First-principles data

| formula | space group | case | functional | remark | result |
|---|---|---|---|---|---|
| Cs2 Te4 Ti1 Zn1 | I-42m | - | PBEsol | doubtful | directional harmonic mean hole mass ⟨1/m_h*⟩⁻¹ 1.578 m₀ |
| H1 Na1 S1 | P21/m | same cell size and shape as NaHSe | HSE06 | - | average distance from each atom to its closest neighbor 1.843 angstrom; mean first-shell distance at the S site 1.345 angstrom |
| Ca1 S4 Sr3 | Pm-3m | - | PBEsol | - | bulk elastic modulus 55 GPa |
| Ti4Pt4In2BiSb | I-4 | +4.5% uniaxial strain along [110], other dimensions held | r²SCAN | doubtful | ε(0) 28.3 |
| AlBAs2 | P-4m2 | -2% biaxial strain in the (100) plane | PBEsol | - | V/N 17.4 Å3/atom |
| Si1 W1 Zr1 | Ima2 | - | PBEsol | - | wavenumber of the lowest-lying optical phonon at the Brillouin zone centre (negative if imaginary) 105.3 cm⁻¹; λ 0.253; electron mean free path at 300 K 6.023 nm |
| Ta3Ir | Pm-3n | - | r2SCAN-L | - | V/N 17.2 Å3/atom |
| Ir2GaAl | P4/mmm | - | BEEF-vdW | - | direction-averaged resistivity scaling figure of merit (ρ_0λ) 18.98 10⁻¹⁶ Ω m²; ρ_0λ within the basal plane 19.29 10⁻¹⁶ Ω m²; ρλ figure of merit for c-axis transport 18.40 10⁻¹⁶ Ω m²; Poisson's ratio ν_H in the Hill approximation 0.380; polycrystalline longitudinal sound velocity 4.528 km s⁻¹; transverse acoustic velocity v_T in polycrystalline form 1.992 km s⁻¹ |
| As1 Ga4 P1 Sb2 | Pmm2 | - | LDA | - | V/N 24.2 Å3/atom |
| Ca1 Cu1 Ni1 P2 | I-4m2 | - | HSE06 | - | V/N 14.7 Å3/atom |
| Sn2Se3 | R-3m | - | r2SCAN+rVV10 | - | wavenumber of the lowest-lying optical phonon at the Brillouin zone centre (negative if imaginary) 45.73 cm⁻¹ |
| Pb2Zn3S2Se3 | R3m | - | HSE06 | - | calculated minimum direct band gap 1.485 eV; directional harmonic mean hole mass ⟨1/m_h*⟩⁻¹ 0.427 m₀ |
| La1 Sc1 | P-3m1 | - | r²SCAN | - | heat of formation 0.07 eV atom⁻¹ |
| At1 H2 Na3 | I4/mmm | under biaxial strain of +2% in the (001) plane | HISS+SOC | - | calculated bandgap 3.95 eV |
| BaSrNBr | R3m | - | vdW-DF2 | - | wavenumber of the lowest-lying optical phonon at the Brillouin zone centre (negative if imaginary) 70.06 cm⁻¹ |
| I2 Pb2 S2 Sn1 | C2/m | - | r2SCAN+SOC | - | V/N 34.7 Å3/atom |
| Al1 B1 Ga4 N6 | R3 | P = 6 GPa | HSE06 | - | calculated minimum direct band gap 4.298 eV |
| C1 S2 | R-3c | P = 4 GPa | rVV10 | - | calculated bandgap 1.90 eV |
| Cu1 Pt1 | P4/nmm | - | HISS+SOC | - | calculated bandgap 0.00 eV |
| Ga2 Mn1 | P4/mmm | - | HSE06 | - | density of states N(E) averaged over approximately E_F ± 0.2 eV 0.383 states/eV per atom; degree of spin polarisation around E_F -9.57 %; maximum local spin moment 3.866 μ_B |
| Al2 Cu1 Ir1 | Fm-3m | - | PBEsol | - | density of states N(E) averaged over approximately E_F ± 0.2 eV 0.362 states/eV per atom; mean carrier speed at the Fermi energy 8.153 10⁵ m/s; arithmetic mean of the Voigt and Reuss shear moduli 50.82 GPa; Young's modulus (Voigt–Reuss–Hill average) 139.7 GPa; elastic constant C11 204.1 GPa; elastic constant C12 175.6 GPa |
| As2 Hf1 Ni1 Sr1 | I-4m2 | - | HSE06 | - | heat of formation -0.99 eV atom⁻¹ |
| Al3 Mn1 Rh2 | P4/mmm | under biaxial strain of +2% in the (110) plane | r2SCAN+SOC | - | magnetic moment 0.46 μB/atom |
| Ag1 Sb1 Sr1 | P63mc | same cell size and shape as CaAgSb | PBE0 | doubtful: the step to a band edge, which was taken from another method's bands, may not hold here | calculated bandgap 1.19 eV |